Calculated properties

When neutral carbon in an interstitial position in RuNb₃ (Fm3̄m, #225) (32-atom supercell, referenced to the pure elements) is calculated with AM05 (remark: doubtful: it includes the strain energy of another functional's geometry), the formation energy E_f is 0.41 eV.
We ran GGA-PBEsol on a neutral Si vacancy (next to 1 Ge and 3 Sn) in Si4GeSn3 (R3) (32-atom cell, from the pure elements) and found that its formation energy E_f is 0.24 eV.